Simulation summary

Q: What does r2SCAN+rVV10 give for cubic CdO(100) with a tetragonal TeO2(101) overlayer?
A: The work of separation is 0.76 J/m2, the smallest cross-interface atomic separation is 2.09 angstrom and the interface dipole potential is 0.57 eV.

Q: What does r2SCAN+rVV10 give for cubic TiW(111) [bcc (111)] with a hexagonal NbGe2(0001) overlayer?
A: The work of separation is 4.70 J/m2, the smallest cross-interface atomic separation is 2.54 angstrom and the work function difference (film minus the substrate) is 0.93 eV.

Q: What does a dielectric-dependent hybrid + spin-orbit coupling give for KTa0.75Nb0.25O3/LaScO3 on LaScO3(001) (remark: this method failed a lab check: barrier for electrons)?
A: The conduction band offset (second layer relative to the first layer) is 2.692 eV.

Q: What does r2SCAN+rVV10 give for tetragonal InGaSb2(100) [zincblende (110)] with a hexagonal C(0001) overlayer?
A: The smallest cross-interface atomic separation is 3.66 angstrom and the interface dipole potential is -0.21 eV.

Q: What does r2SCAN with hybrid band edges give for a-Sm0.6Al0.4O1.5 on a 4H-SiC substrate (remark: a learned potential made the glass; 4f levels left out)?
A: The hole injection barrier is 2.334 eV.

Task: estimate the a dielectric-dependent hybrid + spin-orbit coupling result for a BiY0.25Al0.75O3/SrTi0.5Sn0.5O3 heterostructure on a (001) SrTiO3 substrate.
Answer: valence band offset (first layer relative to the second layer) 1.064 eV, calculated band gap of the first layer 3.207 eV and calculated band gap of the second layer 5.305 eV

Task: estimate the r2SCAN+rVV10 result for cubic InP(110) with a monoclinic HfSe3(10-1) overlayer.
Answer: work of separation 0.60 J/m2, smallest cross-interface atomic separation 2.31 angstrom and interface dipole potential 1.12 eV

Q: What does r2SCAN+rVV10 give for tetragonal AgYTe2(100) with a cubic V3Ge(100) overlayer (remark: this method failed a lab check: work of separation)?
A: The work of separation is 1.73 J/m2.